{"compound": "the gas-phase ion-pair formation e⁻ + SnCl(NH2)2 → Sn(NH2)2⁺ + Cl⁻ + e⁻", "method": "PBE0-D3(BJ)//ωB97X-D3(BJ)", "remark": "not checked against measurements", "Eth (thermochemical, 0 K) [eV]": 7.01}
{"compound": "3C-SiC", "space_group": "F-43m", "system": "Mg on Si's site, charge -2, no free-carrier scattering, 1e20 defects/cm³", "method": "r²SCAN + T-matrix and Boltzmann transport", "remark": "this method missed its lab check on dopants that give free carriers", "average defect scattering rate of 2 THz phonons from mass contrast alone [ns⁻¹]": 0.0012, "average defect scattering rate of 3 THz phonons from mass contrast alone [ns⁻¹]": 0.0064, "average defect scattering rate of 4 THz phonons from mass contrast alone [ns⁻¹]": 0.022, "average defect scattering rate of 6 THz phonons from mass contrast alone [ns⁻¹]": 0.14, "average defect scattering rate of 8 THz phonons from mass contrast alone [ns⁻¹]": 0.76, "average defect scattering rate of 12 THz phonons from mass contrast alone [ns⁻¹]": 4.9}
{"compound": "corundum (Al2O3)", "system": "V_O defect, charge state +2", "method": "r²SCAN", "average net Bader charge of 4 aluminum atoms at a distance of 2.2 Å from the defect centre [e]": 2.48, "average net Bader charge of 2 oxygen atoms at a distance of 2.4 Å from the defect centre [e]": -1.68, "average net Bader charge of 4 oxygen atoms at a distance of 2.6 Å from the defect centre [e]": -1.67, "average net Bader charge of 2 oxygen atoms at a distance of 2.7 Å from the defect centre [e]": -1.67, "average net Bader charge of 3 oxygen atoms at a distance of 2.8 Å from the defect centre [e]": -1.67, "O Bader charge (one atom, 2.9 Å from the defect center) [e]": -1.67}
{"compound": "bare Cu(111) vs. methylated amorphous SiO2 standing in for SiOCH, σ(Si-CH3) = 2.8 nm⁻², σ(OH) = 1.4 nm⁻²", "system": "initial uptake of HfCl4 after the inhibitor acetic acid (100 Pa; a full layer wherever it stays), at 10 Pa precursor", "method": "transition-state theory on rev-vdW-DF2//r²SCAN+rVV10 (no better than guessing on published processes)", "remark": "this method missed its lab check on sticking probabilities; first steps on ideal surfaces, not a film's selectivity; one patch of a glass that a learned potential made; the slab may have a lower form; this approach missed its lab check on selectivity; uptake on Cu(111) is rough", "lg of the substrate-to-substrate uptake rate ratio, Cu(111) divided by SiOCH, T = 150 °C": 8.0, "lg of the substrate-to-substrate uptake rate ratio, Cu(111) divided by SiOCH, T = 250 °C": 6.2}
{"compound": "clean Ir(111) surface", "system": "Si atom (in SiH; bonded to H, and to 3 Ir of the surface) of reacted SiH4 (split into SiH (on Ir) and 3 × H (on Ir)), adsorbed at an areal density of 0.98/nm²", "method": "r²SCAN on r²SCAN+rVV10 geometries", "remark": "other products may be lower", "ground-state partial charge on Si from Bader analysis [e]": 2.03, "Bader charge on Si in the core-hole state, including the charge of the hole [e]": 0.66, "increase in the adsorbate's Bader electron population with the core hole (an overestimate of the charge transfer)": 2.03}
{"compound": "reaction H2O* + O* → 2 OH* on Si-terminated PtSi(011) (axes b < a < c)", "method": "rev-vdW-DF2", "remark": "not checked against measurements; the surface itself rearranges", "reaction energy with each species adsorbed separately [eV]": -2.00}
{"compound": "amorphous In2O3", "system": "In atom (neighbours O at 2.06, 2.13, 2.13, 2.23 and 2.51 Å; H at 1.79 Å; nearest metal In at 3.16 Å; 1.79 Å from the defect) at interstitial H (charge -1; as H on metal; nearest metals In at 1.8 Å, In at 1.9 Å, In at 2.8 Å, In at 2.9 Å and In at 3.5 Å)", "method": "HSE06 on r²SCAN geometries", "remark": "such values missed their lab check, which had only other elements; a learned potential made the glass; usually not the lowest form at this charge", "¹¹⁵In nuclear quadrupole coupling constant (C_Q) [MHz]": -194, "EFG tensor asymmetry": 0.85}
{"compound": "an O vacancy near the interface of monoclinic HfO2(001) on amorphous SiO2", "system": "2.2 Å into the amorphous SiO2 from interface 1, total charge 0, reaction: among the atoms of Si-Si + a free H atom, a step that breaks Si-Si and Si-O and forms Si-H", "method": "HSE06", "remark": "one path at one site in one model; a more direct path may be much lower; not checked against measurements", "energy of the transition state relative to the neutral site alone and a free H atom [eV]": 0.11}
{"compound": "SiO2 on the polar faces of 4H-SiC (model 3)", "system": "C atom (bonded to 3 Si at 1.88 Å; 0.0 Å from the defect's centre; 0.4 Å into the amorphous SiO2 from the interface at the Si face (0001) of 4H-SiC) at a C dangling bond (backed by three Si, a C adatom on the hollow site) (charge -1; 0.4 Å into the amorphous SiO2 from the interface at the Si face (0001) of 4H-SiC) in a stack", "method": "HSE06", "remark": "one small model of the interface", "q_C (IAO, ground state) [e]": -1.00}
{"compound": "ordered Ga0.125Al0.875N", "space_group": "Cm, No. 8", "system": "As_N defect, ordered alloy, lattice site 2a, coordination shell Al ×3, Ga ×1 at avg. 1.91 Å, μi = μi(pure element)", "method": "HSE06", "remark": "an unsure finite-size correction; not checked against measurements", "E_form at the VBM (q = +6) [eV]": 2.53}
{"compound": "gaseous ScCl2(OH2)", "system": "name: aquadichloroscandium", "method": "ωB97M-V//ωB97X-D3(BJ)", "remark": "not checked against measurements; spin-contaminated", "EA_ad [eV]": 0.81}
{"compound": "methylated amorphous SiO2 with 2.8 Si-CH3/nm² and 1.4 OH/nm² (model of SiOCH)", "system": "reaction APTES → C9H22NO3Si* + H* (by N-H scission, opening one of the surface's Si-O bonds; APTES = (3-aminopropyl)triethoxysilane), surface cell area 1.45 nm²", "method": "HSE06-D3(BJ)//r²SCAN+rVV10", "remark": "not checked against measurements; one patch of a glass that a learned potential made; the slab may have a lower form", "reaction energy from the separated reactants to the adsorbed products [eV]": -1.01}
{"compound": "TiO2 (rutile)", "system": "25% of the full epitaxial strain for an IrO2 substrate applied to a (111) film, C2/m symmetry, ideal rutile axes ordered a ≤ b", "method": "LDA", "remark": "not checked against measurements", "unit-cell edge length a [Å]": 4.540, "b-axis length [Å]": 4.540, "unit-cell edge length c [Å]": 2.929, "volume per f.u. [Å3]": 30.17, "largest deviation of α, β or γ from 90° [deg]": 0.4}
{"compound": "Ga dangling bond (backed by two As and one O) with added OH near the interface of Al2O3 on cation-terminated In0.5Ga0.5As(001)", "system": "0.4 Å into the In0.5Ga0.5As from interface 1, its upper cation-terminated (001) face against Al2O3", "method": "HSE06", "remark": "one site in one model; the site was built around H, so may be tight; a lower structure may be missing; not checked against measurements", "OH-radical binding energy (bound if >0), q = 0 before and after binding [eV]": 4.07, "binding energy (positive if bound) relative to a free OH radical (Fermi level at the VBM of In0.5Ga0.5As) [eV]": 3.22, "binding energy (positive if bound) relative to a free OH radical (Fermi level at mid-gap of In0.5Ga0.5As) [eV]": 3.48, "binding energy (positive if bound) relative to a free OH radical (Fermi level at the CBM of In0.5Ga0.5As) [eV]": 3.74}
{"compound": "HMe-amd adsorbed on Al/Rh-terminated RhAl(110)", "system": "HMe-amd: N,N'-dimethylacetamidine", "method": "optB88-vdW//rev-vdW-DF2", "remark": "the same calculation in rev-vdW-DF2 missed its lab check", "binding energy to the surface (negative if bound) [eV]": -1.43, "formation energy relative to CH4(g), NH3(g) and H2(g) [eV]": 3.06}
{"compound": "beta-Ga2O3", "space_group": "C2/m", "system": "interstitial O next to interstitial O, charge +2, at a 3-fold site of O, C1 symmetry, local vibrational mode: the 2nd highest of 2, shared by the defect's O and O", "method": "r²SCAN", "mode kinetic energy fraction on one of the two defect O atoms": 0.29, "fraction of the mode's kinetic energy on an O atom 1.41 Å from the defect O (larger fraction of 2 such atoms)": 0.27, "proportion of the vibrational mode's kinetic energy carried by the other atom of the defect's O pair": 0.23, "mode KE fraction on an O neighbour at 1.41 Å from the defect O (lower value of 2 such neighbours)": 0.20}
{"compound": "amorphous In-Ga-Zn oxide (In:Ga:Zn = 2:1:2)", "system": "Zn atom (bonded to 4 O at 1.86 to 2.11 Å), defect-free, quenched sample 4", "method": "HSE06 on r²SCAN geometries", "remark": "such values missed their lab check; a learned potential made the glass", "⁶⁷Zn C_Q [MHz]": -25.5}
{"compound": "bare Mo(110) surface", "system": "ordered monolayer of the carboxylic acid C7H6O2 (R-COOH → RCOO* + ½ H2, R = phenyl), 4.77 molecules/nm², 2 per cell", "method": "optB88-vdW on rev-vdW-DF2 geometries", "remark": "this kind of calculation missed its lab check; such changes were mostly too negative; noisy by about 0.05 eV; a carboxylate has bent over, and binds through its carbon too", "coating-induced work function change [eV]": -1.34}
{"compound": "amorphous-phase Y2O3", "system": "reaction Y-O + HF → Y-F + H-O of one molecule with one Y-O bond, mean from a sample of 3 typical bonds", "method": "r²SCAN+rVV10", "remark": "this method missed its lab check on reaction energies; a learned potential made the glass; the search is unsure in glasses with a metal; at some sites the attacked bond doesn't fully break", "E(product) − E(empty glass) − E(free molecule) [eV]": -1.13}
{"compound": "gaseous ZrOI2", "system": "name: diiodooxozirconium", "method": "PBE0-D3(BJ)//ωB97X-D3(BJ)", "remark": "not checked against measurements", "vertical ionization energy [eV]": 9.53, "adiabatic ionisation energy [eV]": 9.06, "EA_ad [eV]": 2.29}
{"compound": "the reaction Ti(N(CH3)2)2(C2H4)Cl* → Ti(N(CH3)2)2Cl* + C2H4* on Al-terminated Al3Ti(110)", "method": "r²SCAN+rVV10//rev-vdW-DF2", "remark": "the same calculation in rev-vdW-DF2 missed its lab check; DFT didn't follow the whole path", "activation barrier relative to the adsorbed reactant [eV]": 0.62}
{"compound": "amorphous ZrB2", "system": "without spin", "method": "r²SCAN", "remark": "not checked against measurements; a learned potential made the glass; rough, from one cell", "bulk modulus [GPa]": 190}
{"compound": "cyclo[CH(SiH3)CHCHCHCH] adsorbate on IrSi(011) with Si termination (axes b < a < c)", "method": "rev-vdW-DF2", "remark": "this method missed its lab check; some starts fell apart, so it may be short-lived", "binding energy to the surface (negative if bound) [eV]": -1.70, "formation energy relative to SiH4(g), CH4(g) and H2(g) [eV]": 4.29}
{"compound": "the gas-phase reaction VF4 + H2O → VF3(OH) + HF", "method": "PBE0-D3(BJ)", "remark": "not checked against measurements; the saddle lies below the separated products; the barrier from the reactants' complex may be much higher", "Δ‡H (one step, 298 K, from separated reactants) [kJ mol⁻¹]": 17.6, "activation entropy at 298 K and 1 bar for a single step, relative to separated reactants [J/(mol K)]": -152}